First-principles data

r2SCAN+rVV10 run on InGa2N3 (Cmc21) finished: smallest principal value of the conduction-band effective mass tensor = 0.14 m0, electron effective mass in the heaviest direction = 0.15 m0, energy separation to the next conduction band at the CBM = 2.69 eV, smallest splitting between the lowest and next conduction bands near the conduction band minimum = 2.60 eV, energy separation between the CBM and the opposite-spin conduction band edge = 0.00 eV, smallest principal effective mass of holes = 1.37 m0
r2SCAN+rVV10 run on In2AlN3 (indium aluminum nitride) (Cmc21, no. 36) finished: smallest principal value of the conduction-band effective mass tensor = 0.16 m0, electron effective mass in the heaviest direction = 0.17 m0, energy separation to the next conduction band at the CBM = 2.74 eV, smallest splitting between the lowest and next conduction bands near the conduction band minimum = 2.65 eV, energy separation between the CBM and the opposite-spin conduction band edge = 0.00 eV, smallest principal effective mass of holes = 1.55 m0